Formula	Symmetry	System	Method	Remark	Result
baddeleyite (ZrO₂)	-	Pb at the Zr position (Pb_Zr), charge state 0	r2SCAN	such values missed their lab check, which had only other elements	Zr 3d XPS binding energy shift from the pristine host (initial-state approximation, one atom 3.4 Å away from the defect center) -0.05 eV; Zr 3d binding energy shift from the defect-free crystal in the initial-state approximation, for one atom 3.5 Å from the defect centre (lower value of 2 site types at this distance) -0.08 eV; mean Zr 3d BE shift vs. defect-free bulk in the initial-state approximation (4 atoms 3.5 Å from the defect centre, higher-valued of 2 groups at this distance) -0.01 eV; Zr 3d XPS binding energy shift from the pristine host (initial-state approximation, one atom 3.6 Å away from the defect center) -0.05 eV
HfZrO4	Pc	F on O's site next to a vacancy of O, polar orthorhombic phase, Hf and Zr in alternate (001) planes, charge +1, on the O site with 2 Hf at 2.12 to 2.24 Å and 2 Zr at 2.15 to 2.26 Å and the O site with 2 Hf at 2.04 to 2.13 Å and 1 Zr at 2.17 Å	r2SCAN	such values missed their lab check, which had only other elements	Zr 3d XPS binding energy shift from the pristine host (initial-state approximation, one atom 2.9 Å away from the defect center) -0.14 eV; Zr 3d XPS binding energy shift from the pristine host (initial-state approximation, one atom 3.6 Å away from the defect center) -0.42 eV; Zr 3d XPS binding energy shift from the pristine host (initial-state approximation, one atom 3.9 Å away from the defect center) 0.23 eV